First-principles data

monoclinic Cr₂Y₂CSi₂ in C2/m, Sb(Si) center, on 1 of 8 sublattice sites; r2SCAN+rVV10 (remark: doubtful: it includes the strain energy of another functional's geometry); substitution energy E_sub: 0.71 eV